According to PBE, cubic Rh2NbIn [Fm-3m] has a volumetric mass density of 10.36 g cm⁻³, an energy above the convex hull of competing phases of 68 meV per atom, a cohesive energy (E_coh) of 5.54 eV atom⁻¹ and an electronic density of states at the Fermi level N(E_F) of 1.50 per eV per atom.

According to PBE+U, Mn5O8(OH)2 [Cm] has a magnetic moment per atom of 1.00 Bohr magnetons per atom.

At the r2SCAN level, tetragonal ThMnCuGe2 [P42/mmc] shows a maximum local magnetic moment of 3.48 Bohr magnetons, a magnetization of 0.43 T, an absolute DOS spin polarization at E_F of 32 % and an E(lowest non-FM order) − E(FM) of 101.1 meV per magnetic atom.

According to r2SCAN+rVV10, monoclinic Rb3BiBr6 [P21/c] has a mean atomic volume of 38.5 Å3/atom.